First-principles data

| Crystal | Symmetry | Case | Theory | Remark | Result |
|---|---|---|---|---|---|
| cubic MgPd₂Cu (110) | #225 | 10.7 Å thick | DFT-LDA | doubtful | average DOS within approximately ±0.2 eV of the Fermi level 0.270 states/eV per atom |
| Ca2Mg3La | P4/mmm | (110) surface, 11.0 Å film | HSE12s | - | electron work function 3.02 eV |
| rhombohedral ScMoO₂ (112̄0) | #166 | 9.1 Å thick | MACE-MPA-0 (machine-learned potential) | - | surface energy γ 0.73 J/m2 |
| tetragonal Pt₃Pd₂ (110) | #139 | 7.8 Å thick | r²SCAN+SOC | - | electron work function 5.38 eV |